formula, symmetry, system, functional, remark, result
Fe3Al2Si3, P-1, "Hf_Fe center (12-fold site), 1 of 12 replaced", DFT-r2SCAN, -, length of lattice vector a 4.600 Å; lattice parameter b 6.400 Å; c 7.524 Å; average distance from the impurity site to the 12 nearest atoms 2.706 Å; relative change in volume per atom 4.436 %
Sr6ZrO8, Fm-3m, -, DFT (LDA), doubtful: it includes the strain energy of another functional's geometry, formation energy per atom -3.26 eV atom⁻¹